First-principles data

Q: What does r²SCAN give for PdRh3Y4 [P4/mmm]?
A: The Re εr at 633 nm wavelength is -5.2 and the imaginary permittivity ε″ at 633 nm is 9.3.

Q: What does r²SCAN give for NaRuO2 [C2/m]?
A: The Re εr at 633 nm wavelength is 3.1 and the imaginary permittivity ε″ at 633 nm is 0.34.

Q: What does r²SCAN give for B2 ScCd [Pm-3m]?
A: The ε″ (interband, 3 eV) is 8.2 and the ε″ (interband, 5 eV) is 7.4.

Task: estimate the r2SCAN+rVV10 result for SbTeBr [P3m1].
Answer: average electron effective mass 0.21 m_0